gaseous CF3CH=CF2, name: 1,1,3,3,3-pentafluoropropene by G0W0@ωB97X-D3(BJ)//ωB97X-D3(BJ) (remark: not checked against measurements) → ionisation energy of occupied level 10, counted from the highest, degenerate levels grouped 20.3 eV, ionisation energy of occupied level 11, counted from the highest, degenerate levels grouped 20.8 eV, ionisation energy of occupied level 12, counted from the highest, degenerate levels grouped 22.5 eV, ionisation energy of occupied level 13, counted from the highest, degenerate levels grouped 24.1 eV, ionisation energy of occupied level 14, counted from the highest, degenerate levels grouped 26.9 eV, ionisation energy of occupied level 15, counted from the highest, degenerate levels grouped 38.4 eV
gaseous SH(NMe2), name: (dimethylamido)hydridosulfur by G0W0@ωB97X-D3(BJ)//ωB97X-D3(BJ) (remark: not checked against measurements) → ionisation energy of occupied level 10, counted from the highest, degenerate levels grouped 23.0 eV, ionisation energy of occupied level 11, counted from the highest, degenerate levels grouped 23.4 eV, ionisation energy of occupied level 12, counted from the highest, degenerate levels grouped 28.9 eV
gaseous c-C4F8O, name: octafluorotetrahydrofuran by G0W0@ωB97X-D3(BJ)//ωB97X-D3(BJ) (remark: not checked against measurements) → ionisation energy of occupied level 10, counted from the highest, degenerate levels grouped 20.1 eV, ionisation energy of occupied level 11, counted from the highest, degenerate levels grouped 20.7 eV, ionisation energy of occupied level 12, counted from the highest, degenerate levels grouped 21.3 eV, ionisation energy of occupied level 13, counted from the highest, degenerate levels grouped 21.8 eV, ionisation energy of occupied level 14, counted from the highest, degenerate levels grouped 23.5 eV, ionisation energy of occupied level 15, counted from the highest, degenerate levels grouped 26.1 eV